CoCr2Se4 (C2/m, No. 12) was studied in r2SCAN+DMFT at 600 K with no U on the anions and a fixed double counting, paramagnetic, from the conductivity under 0.5 eV (remark: as a metal, which may be false), where its plasma energy ħω_p from σ1(ω) below 0.5 eV in dynamical mean-field theory equals 2.53 eV. Within r2SCAN+rVV10, Ba3Ge2P4 (P2_1/c, No. 14) is found to have a net spin moment of 0.0 μB per atom. Within r2SCAN, M'-lutetium orthotantalate (P2/c, No. 13) is found to have a highest zone-centre vibrational wavenumber excluding the longitudinal-optical (LO) shift of 821 cm^-1, a dominant Raman peak position (700–1400 cm⁻¹ window) of 821 cm^-1, a Raman efficiency of the most intense line between 700 and 1400 cm⁻¹ of 258.6 10⁻⁹ per cm and steradian, an area of the dominant Raman band in the 700–1400 cm⁻¹ window normalised to the whole-spectrum area of 33 % and a total Raman dS/dΩ (non-LO modes, 700–1400 cm⁻¹) of 262.9 10⁻⁹ per cm and steradian. Within strained cells' levels (r2SCAN, without spin-orbit coupling), rock-salt barium polonide is found to have a deformation potential constant for holes of 1.6 eV. LiBeBO3 (P-1, No. 2) was studied in PBE0, where its high-frequency relative permittivity equals 2.56, its min ω_opt(Γ) equals 150 cm^-1 and its highest zone-centre phonon wavenumber with the longitudinal-optical (LO) correction equals 1528 cm^-1. Within phonons alone in r2SCAN, at 300 K, HfZr4C5 (I4/mmm, No. 139) is found to have an electron MFP at room temperature from r²SCAN of 20.3 nm. Y4CBi2 (I4/mmm) was studied in r2SCAN+rVV10, where its formation energy per atom equals -0.8 eV per atom. Within strained cells' levels (r2SCAN, without spin-orbit coupling), ScAlCO (P6_3mc, No. 186) is found to have an electron deformation potential of 2.2 eV. ZnInAlTe4 (I-4) (temperature: 300, mass of: Al, mass: 114.8) was studied in Boltzmann equation in r2SCAN, with Al's mass set to 114.8, where its orientation-averaged phonon thermal conductivity at room temperature from the Boltzmann transport equation using r²SCAN and a modified mass for one element equals 4.42 W/m-K, its maximum directional κL at room temperature from the r2SCAN phonon Boltzmann transport equation with one element's mass modified equals 5.10 W/m-K, its lattice thermal conductivity along the least conductive direction at room temperature (BTE, r2SCAN, one element's atomic mass modified) equals 4.08 W/m-K, its lattice thermal conductivity anisotropy κ_max/κ_min at room temperature with one element's mass changed (BTE, r2SCAN) equals 1.25, its κ_lat (avg., isotopically pure, 300 K, r2SCAN-BTE, mass of one element modified) equals 4.49 W/m-K and its mean phonon Γ/ω at room temperature (r2SCAN BTE, atomic mass of one species altered) equals 0.88 %. Within DD-r2SCANH with spin-orbit coupling, Mg2InSbN4 (Pmn2_1, No. 31) is found to have a theoretical band gap of 2.7 eV. gallium orthovanadate (I-4, No. 82) was studied in HSE06 with independent particles, at long wavelengths, where its long-wavelength birefringence in the independent-particle approximation with HSE06 bands equals 0.004 and its zero-frequency refractive index n(0) from HSE06 bands in the IPA equals 1.64. Within anisotropic Eliashberg theory in r2SCAN, NaSc2S3 (P-3m1, No. 164) (spin-orbit: if heavy) is found to have an anisotropic Migdal–Eliashberg critical temperature Tc (r²SCAN, SOC-corrected where applicable) of 0.2 K.